Simulation summary

r2SCAN-D4//PBE0-D3(BJ) gives the gas-phase reaction GeCl3(OPh) → GeCl3 + OPh (remark: not checked against measurements) a reaction enthalpy for bond cleavage at 298 K of 253.1 kJ/mol.
r2SCAN + defect scattering theory predicts that a cobalt-on-ruthenium substitution (CoRu) in Al₃Ru₂ (I4/mmm, tetragonal) (remark: not checked against measurements) has a Tr(Δρ0)/(3c) (c → 0) of 3.38 μΩ cm per at.%, a Δρ0,a/c in the dilute limit of 1.50 μΩ cm per at.% and a Δρ0,c per at.% in the dilute limit of 7.15 μΩ cm per at.%.
LAK on r2SCAN geometries gives an In atom (bonded to 6 O; 3.91 Å from the defect) at interstitial H (charge -1; as H on metal; nearest metals In at 1.9 Å, In at 2.1 Å, In at 2.9 Å, In at 3.2 Å and In at 3.7 Å) in amorphous multicomponent oxide with In, Ga and Zn cations in a mole ratio of 3:1:1 (remark: such values missed their lab check, which had only other elements; a learned potential made the glass; usually not the lowest form at this charge; includes a lasting rearrangement of the glass; the sign means little, as η is near 1) a ¹¹⁵In C_Q of 134 MHz.
r2SCAN on HSE06 geometries gives a silicon-on-indium substitution neighboring a native oxygen interstitial (Si_{In}–Oᵢ) in bixbyite In₂O₃ (charge +2, spin 1/2, on the In site with 6 O at a mean 2.19 Å, about C1 symmetry, nucleus: O with 1 Si at 1.77 Å and 2 In at 2.21 to 2.25 Å, 2.36 Å from the atom with the most spin) (remark: in a test radical the isotropic part was over 25% off the all-electron value) a ¹⁷O Fermi contact term of -18.5 MHz and a ¹⁷O anisotropic hfi parameter (A∥ − a)/2 of -17.2 MHz.
ωB97M-V//ωB97X-D3(BJ) gives the gas-phase dissociative ionization e⁻ + MoCl2(NCMe)2 → MoCl2(NCMe) + MeCN⁺ + 2 e⁻ (NCMe: acetonitrile) (remark: not checked against measurements) a thermochemical threshold Eth(0 K) of 12.65 eV.
RPBE//r2SCAN+rVV10 predicts that the reaction H(g) → H(surface) on Mo(110) + 10.7 H/nm² (adsorbed on the bare surface) (0.84 nm² cell) (remark: r2SCAN+rVV10 missed its lab check) has a coverage-averaged reaction energy, 0 → this coverage of -2.87 eV.
RPBE//r2SCAN+rVV10 predicts that the reaction Hf(CH3)2* + F* + Al(CH3)3(g) → Hf(CH3)3* + AlF(CH3)2(g) at the added Hf atom (originally bonded to 6 F) on (100) HfF₄ with one additional HfF₄ unit (1.52 nm² cell) (remark: not checked against measurements) has a reaction energy of the ligand uptake step of -0.77 eV.
rev-vdW-DF2 gives the reaction Ta(CH3C(CH2)(CH3)N)(N(CH3)2)3* → Ta(N(CH3)2)3* + CH3C(CH2)(CH3)N* on Al-terminated Al3Ta(110) (remark: this method missed its lab check) a forward barrier Ea,fwd, referenced to the adsorbed reactant of 2.18 eV.
B2GP-PLYP-D3(BJ)//ωB97X-D3(BJ) predicts that the gas-phase dissociative ionization e⁻ + GeMeF3 → GeF3⁺ + CH3 + 2 e⁻ (remark: not checked against measurements) has a thermochemical threshold Eth(0 K) of 13.74 eV.
CCSD(T)//ωB97X-D3(BJ) gives the gas-phase ion-pair process e⁻ + C₂H₃Cl → CHCl⁺ + CH₂⁻ + e⁻ (parent molecule: chloroethylene) (remark: not checked against measurements) a thermochemical threshold Eth(0 K) of 15.52 eV.
r2SCAN ΔSCF predicts that an O atom (neighbours Ga at 1.86 Å (which has 4 O), Zn at 1.96 Å (4 O), In at 2.15 Å (6 O); 2.49 Å from the defect) at an O vacancy (charge +2; the missing O was bonded to 1 Ga and 3 Zn; nearest metals Zn at 2.1 Å, Ga at 2.3 Å, Zn at 2.5 Å, Zn at 2.6 Å and Zn at 3.1 Å) in amorphous multicomponent oxide with In, Ga and Zn cations in a mole ratio of 1:3:6 (remark: not checked against measurements; a learned potential made the glass; includes a lasting rearrangement of the glass; without the cell's charged background, about 0.2 eV higher per unit of positive charge) has a core-electron binding energy shift ΔCEBE of O 1s from the O mean in the defect-free film of -0.48 eV.
RPBE predicts that BAs (F-43m, cubic) (in shear on (111) along [11-2], other stresses relaxed) has a τ_true(γ = 1.4%) of 1.53 GPa, a τ_true(γ = 3.5%) of 3.73 GPa, a τ_true(γ = 7%) of 7.09 GPa, a τ_true(γ = 10.5%) of 10.0 GPa, a τ_true(γ = 14%) of 12.4 GPa and a τ_true(γ = 17.5%) of 14.2 GPa.
binary-encounter-Bethe (BEB) theory on Hartree-Fock orbitals with an ωB97M-V threshold gives gaseous HfEtCl3 (name: trichloro(ethyl)hafnium) (remark: not checked against measurements; Hartree-Fock's electronic state may differ from DFT's) an electron-impact TICS at 70 eV of 17.9 Å², an electron-impact TICS at 100 eV of 17.4 Å², an electron-impact TICS at 200 eV of 13.6 Å², an electron-impact TICS at 500 eV of 7.92 Å² and an electron-impact TICS at 1000 eV of 4.78 Å².
r2SCAN ΔSCF on r2SCAN+rVV10 geometries predicts that a surface O atom (bonded to H and Si, and to Ta of the adsorbate; donating an H bond to O; 0.2 Å above the adsorbate-free surface's top heavy atom) beside intact adsorbed TaCl5 on α-quartz SiO₂(0001) with a geminal silanol density of 9.7 nm⁻² (coverage 0.70 per nm²) (remark: its lab check passed, but had no case like this) has an O 1s binding energy (referenced to the vacuum level of the adsorbate-free surface, calibrated to one measured line) of 539.09 eV, a binding energy offset of the oxygen 1s photoemission peak from the substrate's own peak of 1.08 eV, an initial-state contribution to the O 1s core-level shift relative to the substrate peak of 1.24 eV and a ΔBE_final(O 1s) vs. substrate peak of -0.16 eV.
GGA-PBEsol predicts that perovskite SrTiO3 with 4 Ba for Sr in 8 formula units (one quasi-random cell, (001) film clamped to the lattice of SrVO3, space group P42mc, pseudocubic axes a ≤ b) (remark: the same calculation in PBEsol on the r2SCAN+rVV10 structure missed its lab check; for one orientation of the dopants) has an ion-clamped dielectric constant in the a direction of 5.98, a clamped-ion permittivity along the b axis of 5.98 and an ε^∞_cc of 5.06.
scalar-relativistic LDA predicts that an isolated Sc⁰–Sb⁰ atom pair (lowest electronic state found, relative to the separate atoms) (remark: not checked against measurements) has a pair potential V(r) at r = 0.25 Å of 10929.9 eV, a pair potential V(r) at r = 0.3 Å of 7107.3 eV, a pair potential V(r) at r = 0.35 Å of 4788.6 eV, a pair potential V(r) at r = 0.4 Å of 3357.6 eV, a pair potential V(r) at r = 0.45 Å of 2435.2 eV and a pair potential V(r) at r = 0.5 Å of 1818.7 eV.
DD-PBE0 on r2SCAN geometries gives a single interstitial Al atom in a-AlN (charge 0, mean over cells' lowest sites) (remark: not checked against measurements; a learned potential made the glass; charge or spin leaves the guest in some cells; an electronic state is unsure) a dissolution energy with respect to a free Al atom of -2.49 eV.
ωB97M-V//ωB97X-D3(BJ) predicts that gas-phase AsS₂ fragmenting into AsS and atomic sulfur (remark: not checked against measurements) has a bond cleavage energy at 0 K of 2.51 eV.
HSE06 predicts that an O vacancy holding one H (charge 0; as H on metal; the missing O was bonded to 3 Ga; nearest metals Ga at 1.8 Å, Ga at 2.0 Å, Ga at 2.1 Å, Ga at 3.2 Å and Ga at 3.4 Å) in amorphous Ga-Zn oxide (Ga:Zn = 5:1) (remark: not checked against measurements; a learned potential made the glass; it may ionize in a larger cell) has an energy relative to the average of the two neighboring charge states (positive if this form is never stable) of 0.61 eV.
scalar-relativistic PBE0 predicts that an isolated Sr⁰–Xe⁰ atom pair (lowest electronic state found, spin-unrestricted) (remark: unlike r2SCAN's) has a number of excess majority-spin electrons at a distance of 0.4 Å of 0.00 and a number of excess majority-spin electrons at a distance of 1.3 Å of 2.
PBEsol on r2SCAN+rVV10 geometries predicts that an isolated slab with 5 metal-atom layers built from bulk Fm-3m HfO₂ in the (111) orientation (with 2 H2O taken up on each face per 44 Å² cell) (remark: not checked against measurements; the film left that phase as it relaxed, and what it became depends on the search) has a surface excess energy per unit area relative to the parent crystal and gaseous H₂O at 0 K, averaged over both sides of -0.031 J/m^2 and an energy with respect to the bulk monoclinic (P21/c) phase and isolated H₂O at 0 K of 195.0 meV per cation.
CCSD(T)//ωB97X-D3(BJ) gives gaseous CF2ClBr (name: bromochlorodifluoromethane) a vertical ionization potential of 11.44 eV and a first adiabatic ionization energy of 11.10 eV.
r2SCAN-D4/SMD//B3LYP-D4 predicts that the cleavage of the Si-N bond in Si(NH₂)₂F-NHSiH₃ (Si3N4 cluster model) by aqueous F⁻ in the presence of NH₄⁺ (3 further explicit waters, etchant at 1 mol/L, its parts already together, associative path) (remark: this method missed its lab check; probably overstates the barrier, as another protonated group would leave first; ωB97M-V's Si-N barriers are far below those from measured etch rates) has a Gibbs free energy of activation ΔG‡ at 25 °C for the greatest climb from the reactants or any previously reached minimum (whether or not on the path) of 39.4 kJ/mol and a base-10 logarithm of the per-bond Eyring rate in s⁻¹ at 25 °C and a pre-associated etchant concentration of 1 mol L⁻¹ of 5.9.
r2SCAN-D4//ωB97X-D3(BJ) gives the gas-phase EI fragmentation of Pd(allyl) giving [allyl]⁺ + Pd + 2e⁻ (remark: not checked against measurements) a thermochemical threshold Eth(0 K) of 10.28 eV.